{"formula": "BaCdHfTe₄", "sg": "Ama2", "case": "tantalum substituting for hafnium (Ta_Hf)", "xc": "the study of a defect in HSE06 (with r2SCAN+rVV10's lattice and size correction)", "HSE06 depth of the Ta donor level below the CBM [eV]": 1.11, "EA − E_VBM of the defect (HSE06) [eV]": 2.27, "HSE06 depth of the defect's deepest level from the nearer band edge [eV]": 1.11}
{"formula": "BeAu2HfTe4", "sg": "P-42m", "case": "Ta on Hf's site", "xc": "the study of a defect in HSE06 (with r2SCAN's lattice and size correction)", "HSE06 depth of the Ta donor level below the CBM [eV]": 0.51, "HSE06 depth of the defect's deepest level from the nearer band edge [eV]": 0.51}